We ran rev-vdW-DF2 on an ordered monolayer of C6H6O (R-OH → RO* + ½ H2, R = phenyl) on pristine (100) face of TiN (coverage 3.74 molecules nm⁻², 1 per surface cell) and found that its mean number of surface anchoring bonds is 1 per molecule and its bond distance between the adsorbate O and the surface Ti is 1.88 Å. We ran rev-vdW-DF2 on an ordered monolayer of C6H6O (R-OH → RO* + H*, R = phenyl, H* on a surface anion) on clean (101) facet of anatase-phase TiO2 (coverage 5.17 molecules nm⁻², 2 per surface cell) and found that its mean number of surface anchoring bonds is 1 per molecule and its avg. bond length, adsorbate O to substrate Ti is 1.85 Å. When an ordered monolayer of the carboxylic acid C3H6O2 (R-COOH → RCOO* + ½ H2, R = ethyl) on clean Ta(110) (coverage 5.21 molecules nm⁻², 2 per surface cell) is calculated with rev-vdW-DF2 (remark: a carboxylate has bent over, and binds through its carbon too), the mean number of surface anchoring bonds is 8 per molecule, the avg. bond length, adsorbate O to substrate Ta is 2.25 Å and the avg. bond length, adsorbate C to substrate Ta is 2.54 Å. When an ordered monolayer of the carboxylic acid C7H6O2 (R-COOH → RCOO* + H*, R = phenyl, H* on a surface anion) on clean β-Ga2O3 (010) surface (coverage 4.37 molecules nm⁻², 3 per surface cell) is calculated with rev-vdW-DF2, the mean number of surface anchoring bonds is 1.67 per molecule and the avg. bond length, adsorbate O to substrate Ga is 2.01 Å. We ran rev-vdW-DF2 on an ordered monolayer of the carboxylic acid C7H6O2 (R-COOH → RCOO* + ½ H2, R = phenyl) on clean Cu(110) (coverage 3.19 molecules nm⁻², 2 per surface cell) and found that its mean number of surface anchoring bonds is 3.5 per molecule, its avg. bond length, adsorbate O to substrate Cu is 2.04 Å and its avg. bond length, adsorbate C to substrate Cu is 2.40 Å. We ran rev-vdW-DF2 on an ordered monolayer of the aminosilane C16H21NSi (O-H* + R-SiMe2(NMe2) → O-SiMe2R* + HNMe2, R = biphenyl-4-yl) on hexagonal 4H-SiC(0001) with one OH per top-layer Si (coverage 3.05 molecules nm⁻², 2 per surface cell) (remark: on the hexagonally stacked one of this polytype's two terraces) and found that its mean number of surface anchoring bonds is 1 per molecule and its avg. bond length, adsorbate Si to substrate O is 1.69 Å. When an ordered monolayer of the phosphonic acid C6H7O3P (R-PO(OH)2 → RPO3H* + H*, R = phenyl, H* on a surface anion) on pristine (100) face of MgO (coverage 3.25 molecules nm⁻², 2 per surface cell) is calculated with rev-vdW-DF2, the mean number of surface anchoring bonds is 2 per molecule and the avg. bond length, adsorbate O to substrate Mg is 2.05 Å. We ran rev-vdW-DF2 on an ordered monolayer of the carboxylic acid C13H10O2 (R-COOH → RCOO* + ½ H2, R = biphenyl-4-yl) on clean Ag(111) (coverage 3.97 molecules nm⁻², 2 per surface cell) and found that its mean number of surface anchoring bonds is 2.5 per molecule and its avg. bond length, adsorbate O to substrate Ag is 2.31 Å. When an ordered monolayer of the carboxylic acid C7H6O2 (R-COOH → RCOO* + H*, R = phenyl, H* on a surface anion) on bare tetragonal SrTiO3(001), SrO-ended (coverage 2.2 molecules nm⁻², 2 per surface cell) is calculated with rev-vdW-DF2, the mean number of surface anchoring bonds is 2.5 per molecule, the avg. bond length, adsorbate O to substrate Sr is 2.50 Å and the bond distance between the adsorbate C and the surface Sr is 3.24 Å. When an ordered monolayer of the sulfonic acid C6H6O3S (R-SO3H → RSO3* + H*, R = phenyl, H* on a surface anion) on unpassivated (0001) face of hexagonal La2O3 (coverage 4.99 molecules nm⁻², 2 per surface cell) is calculated with rev-vdW-DF2 (remark: includes a rearrangement of the surface), the mean number of surface anchoring bonds is 4.5 per molecule and the avg. bond length, adsorbate O to substrate La is 2.77 Å. When an ordered monolayer of the phosphonic acid C6H7O3P (R-PO(OH)2 → RPO3H* + ½ H2, R = phenyl) on bare Ni(111) (4.81 molecules per nm², 2 per cell) is calculated with rev-vdW-DF2, the mean number of surface anchoring bonds is 2 per molecule and the avg. bond length, adsorbate O to substrate Ni is 1.97 Å. We ran rev-vdW-DF2 on an ordered monolayer of the phosphonic acid C6H7O3P (R-PO(OH)2 → RPO3H* + ½ H2, R = phenyl) on clean Ir(111) (coverage 5.24 molecules nm⁻², 2 per surface cell) and found that its mean number of surface anchoring bonds is 2.5 per molecule and its avg. bond length, adsorbate O to substrate Ir is 2.24 Å. When an ordered monolayer of the amine C6H7N (R-NH2 → RNH2*, R = phenyl) on clean Ru(10-10) (coverage 4.36 molecules nm⁻², 2 per surface cell) is calculated with rev-vdW-DF2, the mean number of surface anchoring bonds is 1 per molecule and the avg. bond length, adsorbate N to substrate Ru is 2.23 Å. When an ordered monolayer of the carboxylic acid C8H8O2 (R-COOH → RCOO* + ½ H2, R = benzyl) on clean Pt(111) (coverage 3.75 molecules nm⁻², 1 per surface cell) is calculated with rev-vdW-DF2, the mean number of surface anchoring bonds is 2 per molecule and the avg. bond length, adsorbate O to substrate Pt is 2.12 Å.